optPBE-vdW predicts that CmNi2 in Fd-3m (remark: not the ground state) has a net magnetic moment μ of 2.33 Bohr magnetons per atom.
r2SCAN+SOC predicts that rutile CrO2 in P4_2/mnm (remark: not the ground state) has a net magnetic moment μ of 0.00 Bohr magnetons per atom. As measured, CrO2 (P42/mnm) has a saturation moment per atom of 0.677 μB (extrapolated to 0 K).